Simulation summary

silver gallium telluride (AgGaTe₂) (P2₁/c) by HSE06 -> formation energy -0.35 eV per atom; vs measured: AgGaTe2 (I-42d): formation enthalpy -0.3633 eV/atom
Sn₂Mn₂Cu (Pmma) by LDA -> density of states within about 0.4 eV of the Fermi level 0.743 states/eV per atom, spin polarisation near the Fermi level -14.79 %, largest spin moment on one atom 2.523 μB
BiS2 (C2/m), I substituting for S (site 4 of 4), 1 in 24 by r²SCAN+D3(BJ) -> net spin moment of the cell 1 μB, largest spin moment on one atom 0.509 μB
HfBe₂ (P6/mmm) by r2SCAN -> density of states within about 0.4 eV of the Fermi level 0.509 states/eV per atom
Ga₄Ni₆WMo (I4/mmm) by r2SCAN -> density of states within about 0.4 eV of the Fermi level 0.641 states/eV per atom, energy of mixing from WNi3Ga2 and MoNi3Ga2 in the P4/mmm structure -1.304 meV/atom
YAsTe (Pnma), Sb substituting for Te, 1 in 8 by r²SCAN+D3(BJ) (remark: doubtful) -> substitution energy 1.61 eV
RhPt2CuNi4 (I4/mmm) by r²SCAN+rVV10 -> density of states within about 0.4 eV of the Fermi level 1.071 states/eV per atom, spin polarisation near the Fermi level -47.99 %, largest spin moment on one atom 0.837 μB, energy of mixing from RhPt2Cu5 and RhPt2Ni5 in the I4/mmm structure 6.923 meV/atom
L12 Pt₃Ti, Zr on the Ti site, 25% Zr doping by r2SCAN -> density of states within about 0.4 eV of the Fermi level 0.522 states/eV per atom
MgCdZn4O6 (P3) by r2SCAN -> lattice constant a 5.723 Å, lattice constant c 5.266 Å
AuFe₂Hf₅ (I4/mcm) by r2SCAN -> lattice constant a 7.204 Å, lattice constant c 11.28 Å
Sb₂SSeTe (P1) by HSEsol -> computed widest gap near the Fermi level 0.384 eV, computed gap between filled and empty levels 0.384 eV
GaZn₂Ag (110) surface (P4/mmm), film 4.8 angstroms in thickness by LDA -> density of states within about 0.2 eV of the Fermi level 0.303 states/eV per atom
IrRu₅Nb₄ (P-1) by HSE06 -> computed band gap 0.00 eV
ScCaS₂ (R-3m), Cd on the Ca site, 1 in every 7 substituted by LDA (remark: doubtful: it includes the strain energy of another functional's geometry) -> substitution energy 3.91 eV
InZn₃Y₄ (R-3m), Pb on the In site, 1 in every 4 substituted by PET-OMAD-S (machine-learned potential) -> substitution energy -0.05 eV
MoWSi₂ (P4mm) by r²SCAN+SOC -> density of states within about 0.2 eV of the Fermi level 0.285 states/eV per atom, mean Fermi velocity 4.192 10⁵ m/s